rhombohedral chromic sulfide by DFT-r2SCAN → ΔE<sub>f</sub> -1.04 eV atom⁻¹; vs lab value: Cr2S3 (phase not stated): formation enthalpy -110 kcal/mol (298 K)
BaCo<sub>2</sub>P<sub>2</sub> (I4/mmm, no. 139) by DFT-PBEsol → ΔE<sub>f</sub> -0.92 eV atom⁻¹
LiGe<sub>2</sub>N<sub>3</sub> (Cmc2<sub>1</sub>, no. 36) by DFT-r2SCAN → ΔE<sub>f</sub> -0.45 eV atom⁻¹
KTaN2 (Pna21) by DFT-r2SCAN → ΔE<sub>f</sub> -1.12 eV atom⁻¹
Si<sub>2</sub>AsH (Pnma, no. 62) by r2SCAN+D4 → ΔE<sub>f</sub> -0.03 eV atom⁻¹
Mg2Rh (Pnma) by DFT-r2SCAN → ΔE<sub>f</sub> -0.40 eV atom⁻¹
InAlS<sub>3</sub> (Cc, no. 9) by HSE06+D3 → ΔE<sub>f</sub> -0.92 eV atom⁻¹
Sr<sub>3</sub>SiO (Imma, no. 74) by DFT-r2SCAN → ΔE<sub>f</sub> -1.49 eV atom⁻¹
Al<sub>4</sub>Si<sub>9</sub>P<sub>3</sub> (P-4m2, no. 115) by DFT-PBEsol → ΔE<sub>f</sub> -0.17 eV atom⁻¹
BaHg<sub>2</sub>O<sub>2</sub> (C2/m, no. 12) by r2SCAN+rVV10 → ΔE<sub>f</sub> -1.38 eV atom⁻¹
BaAgBr<sub>3</sub> (Cmcm, no. 63) by r2SCAN+rVV10 → ΔE<sub>f</sub> -1.69 eV atom⁻¹
Co<sub>2</sub>AsTe<sub>2</sub> (P6<sub>3</sub>/mmc, no. 194) by r2SCAN+rVV10 → ΔE<sub>f</sub> -0.17 eV atom⁻¹
Rb<sub>2</sub>Ge<sub>2</sub>Se<sub>5</sub> (C2/c, no. 15) by DFT-r2SCAN → ΔE<sub>f</sub> -0.82 eV atom⁻¹
NaLiTeO4 (Pmc21) by DFT-r2SCAN → ΔE<sub>f</sub> -1.58 eV atom⁻¹
kieserite-type MgSeO4·H2O (C2/c) by DFT-r2SCAN → ΔE<sub>f</sub> -1.42 eV atom⁻¹; vs lab value: MgSeO4(H2O)1 (phase not stated): formation enthalpy -1294.4 kJ/mol (298 K)
KNaH<sub>2</sub> (I4<sub>1</sub>/amd, no. 141) by HSE06+D3 → ΔE<sub>f</sub> -0.27 eV atom⁻¹
CaBeSi (P6<sub>3</sub>/mmc, no. 194) by r2SCAN+rVV10 → ΔE<sub>f</sub> -0.41 eV atom⁻¹
Ti2MoFe (Fm-3m) by DFT-r2SCAN → ΔE<sub>f</sub> -0.07 eV atom⁻¹
NaAuSi (Imm2) by DFT-r2SCAN → ΔE<sub>f</sub> -0.30 eV atom⁻¹
CaYOs4 (F-43m) by DFT-r2SCAN → ΔE<sub>f</sub> -0.08 eV atom⁻¹
LiInTe<sub>2</sub> (lithium indium ditelluride) (I222, no. 23) by r2SCAN+rVV10 → ΔE<sub>f</sub> -0.61 eV atom⁻¹
ScTa<sub>2</sub>AlC<sub>2</sub> (P6<sub>3</sub>/mmc, no. 194) by DFT-PBEsol → ΔE<sub>f</sub> -0.66 eV atom⁻¹
ThH2Br2 (#166) by optB86b-vdW → ΔE<sub>f</sub> -1.20 eV atom⁻¹
C<sub>4</sub>H<sub>5</sub>O<sub>2</sub>N<sub>3</sub> (P1, no. 1) by HSE06+D3 → ΔE<sub>f</sub> -0.43 eV atom⁻¹